First-principles data

* IrPt$_8$ (I4/mmm): PBEsol formation energy 0.04 eV per atom